Computed values

According to detailed balance with unit sticking on optB88-vdW//rev-vdW-DF2, Al(acetylacetonato)(CH₃)₂ on a (111)-oriented Ni substrate (acac: acetylacetonate) (remark: the same calculation in rev-vdW-DF2 missed its lab check on binding energies; some starts fell apart, so it may be short-lived) has a log10(k_des/s⁻¹) at 200 °C of 5.6, a log10(k_des/s⁻¹) at 300 °C of 8.2 and a log10(k_des/s⁻¹) at 400 °C of 9.9.
According to HSE06, O vacancy with added N near the amorphous Al₂O₃/amorphous InGaZnO₄ interface (0.2 Å into the amorphous InGaZnO4 from interface 1) (remark: one site in one model; this method missed its lab check) has an A_iso(14N) of the atom with the highest spin population, q = +3 of 19.5 MHz.
At the r2SCAN-D4//ωB97X-D3(BJ) level, the gas-phase reaction Mo(MeCp)(CO)(NO) + cyclo[NHSiH2NHSiH2] → MoH(cyclo[NSiH2NHSiH2])(MeCp)(CO)(NO) (second reactant: a molecular model of a silazane ring of two Si; surface modeled: silicon nitride) (remark: not checked against measurements; a structure keeps a stray imaginary mode) shows a singlet TS enthalpy relative to isolated reactants (T = 298 K) of -40.5 kJ mol⁻¹.
At the r2SCAN ΔSCF on r2SCAN+rVV10 geometries level, a C atom (bonded to 3 H and N; C-N 1.45 Å; one of 4 alike) of intact adsorbed HfCp(NMe2)3 on Ir(111) surface with a 1/4 ML (2×2) oxygen overlayer in fcc hollow sites (coverage 0.98 per nm²) (remark: not checked against measurements; the hole is probably overscreened in this small cell; a charge-transfer final state, so the main line may lie higher) shows a C 1s CLS (ref.: C bonded to 3 H and N in HfCp(NMe2)3 gas, WF of adsorbate-free surface added) of 0.46 eV and a final-state (screening) part of the C 1s shift (relative to C bonded to 3 H and N in gaseous HfCp(NMe2)3, after adding the adsorbate-free surface's work function) of -1.19 eV.
At the r2SCAN+rVV10 level, Al₀.₆₇Sc₀.₃₃N:B (4.17 cat%), layered hexagonal structure with the layers fixed flat (stress-free, one quasi-random Al30Sc16B2N48 cell) shows an effective coordination number of nitrogen of 4.0 and an average bond distance of N to its bonded neighbors of 1.953 angstrom.
According to harmonic transition-state theory on r2SCAN+rVV10//rev-vdW-DF2, Mo(NH₂)Br₃* dissociation to Mo(NH₂)Br₂* and Br* on the Mo/N termination of β-Mo₂N(001) (remark: the same calculation in rev-vdW-DF2 missed its lab check on barriers; may include the slab's own magnetism) has a log10 k_fwd (s⁻¹) at 200 °C of 5.4, a log10 k_fwd (s⁻¹) at 300 °C of 6.7 and a log10 k_fwd (s⁻¹) at 400 °C of 7.7.
According to r2SCAN+rVV10//rev-vdW-DF2, CH₃C adsorbed on the Si-terminated HfSi(210) surface (b < c < a) (remark: the same calculation in rev-vdW-DF2 missed its lab check) has a formation energy with CH₄(g) and H₂(g) as reference states of 1.81 eV.
According to transition-state theory on HSE06-D3(BJ)//r2SCAN+rVV10, the etch step (*Si)SiF3 + *Ge-F → *Si + *Ge + SiF4(g) (SiF4 leaving, with a neighbour's F; once the site has reacted with 2 F2; Ge in place of one of the site's Si neighbours) on Si(100)-(2×1), with one F on each dimer atom (1.18 nm² cell) (remark: r2SCAN+rVV10 missed its lab check on barriers) has a log10(k/s⁻¹) for barrier crossing at 25 °C of 0.2, a log10(k/s⁻¹) for barrier crossing at 250 °C of 5.8 and a log10(k/s⁻¹) for barrier crossing at 600 °C of 8.8.
According to r2SCAN, a Ga atom (neighbours O at 1.90, 1.91, 1.99, 2.00 and 2.07 Å; nearest metal Ga at 3.05 Å; 4.89 Å from the defect) at an O vacancy (charge +1; the missing O was bonded to 3 Ga; nearest metals Ga at 1.2 Å, Ga at 1.8 Å, Ga at 3.3 Å, Ga at 3.6 Å and Ga at 3.6 Å) in amorphous indium gallium oxide with an atomic In:Ga ratio of 1:5 (remark: not checked against measurements; a learned potential made the glass; this method's Ga and In couplings were 30 to 70% too small in two measured radicals; the isotropic part lacks core polarization; this form is never the stable one in HSE06) has a Ga-69 isotropic HFCC of 100 MHz, a ⁶⁹Ga hyperfine tensor principal component with the smallest absolute value of 98.0 MHz, an intermediate-magnitude principal component of the gallium-69 hyperfine interaction of 98.0 MHz and a ⁶⁹Ga HFC tensor principal value of greatest magnitude of 104 MHz.
At the r2SCAN level, Sc-site Cu at the [001] symmetric tilt Σ5 (210) boundary in the L1₂ intermetallic Al₃Sc (substituting on the most compressed Sc site, one solute atom per 1.12 nm²) (remark: not checked against measurements; the solute relaxes over 1 Å off that site) shows a ΔE_seg from a substitutional site in bulk Al₃Sc (negative = attractive) of -1.24 eV.
At the HSE06 level, La- and P-codoped o-Hf₀.₅Zr₀.₅O₂ (Pca2₁), La at 6.25% and P at 6.25% of the cation sublattice (stress-free, one quasi-random Hf14Zr14La2P2O64 cell, single domain, axis 1 the long one and 3 along the polarization as counted from fluorite) (remark: not checked against measurements; the polar phase is strongly distorted; a more distorted form of the stress-free polar phase is lower; uncertain, as one strain is very soft; functionals disagree widely) shows a piezoelectric strain coefficient d33 of 38.3 pm/V.
At the r2SCAN+rVV10 level, a c-ZrO₂ (111) slab in vacuum (Fm-3m, 5 cation layers) (at -1.5% biaxial strain, bare, held to its symmetry) (remark: not checked against measurements; keeps its phase only while its symmetry is held) shows a surface stress σ_s parallel to the 7.08 Å side of the cell (+ tensile, − compressive) of 5.74 N/m, a tension-positive surface stress at right angles to the cell's 7.08 Å side of 5.73 N/m and an abs. shear surface stress (along the 7.08 Å cell axis) of 0.01 N/m.